First-principles data

At the PBE level, the (010) facet of orthorhombic Ag₂S (space group Cmcm) (7.4 Å film) shows an avg. NN distance rNN of 2.408 angstrom, a separation of the film's two opposite outermost atomic planes of 6.519 angstrom and a shortest interatomic distance d_min of 2.394 angstrom. According to WC, the (111) surface of Al (space group Fm-3m) (9.3 Å film) has an electronic density of states near the Fermi level (within about 0.2 eV) of 0.482 states/eV per atom. At the MACE-MPA-0 (machine-learned potential) level, tetragonal Sn (space group I4/mmm) shows an elastic tensor component C44 of 15.75 GPa. At the r²SCAN level, wurtzite ZnS (space group P63mc) shows a formation energy from the elements of -0.98 eV atom⁻¹. When ZnS (phase not stated) is measured, the formation enthalpy is -205.6 kJ/mol (298 K).